DFT results

GaN with dual cation substitution by Sr (12.5%) and Zr (12.5%) in the layered-hexagonal (h-BN-type) phase, layers held planar (zero pressure, one Ga36Sr6Zr6N48 SQS) was studied in DFT (LDA) (remark: the same calculation in HSE06 missed its lab check), where its calculated E_gap (counting any defect levels) equals 1.0 eV.
Within HSE06 on r²SCAN+rVV10 geometries, wurtzite AlN with Li on 8.33% of the cation sites and Hf on 16.7% of the cation sites (stress-free, one quasi-random Al36Hf8Li4N48 cell) (remark: this method missed its lab check) is found to have a calculated E_gap (counting any defect levels) of 2.7 eV.
P42/nmc tetragonal ZrO2, Nd on 6.25% of cation sites, compensating O vacancies on 1.56% of O sites (epitaxially strained to the (111) plane of the polar phase at -2% biaxial strain, in its own lowest-energy orientation, single Zr30Nd2O63 SQS) was studied in HSE06 on r²SCAN+rVV10 geometries (remark: not checked against measurements; 4f levels left out), where its calculated E_gap (counting any defect levels) equals 5.6 eV.
Within HSE06 on r²SCAN+rVV10 geometries, Lu-substituted polar orthorhombic HfO2 with Lu on 6.25% of cation sites and 1.56% of the O sites vacant to compensate it ((111) thin film, -2% epitaxial strain, one Hf30Lu2O63 SQS supercell, lowest unconstrained path found for ferroelectric switching of 32 f.u.) is found to have a calculated E_gap (at the transition state) of 5.5 eV.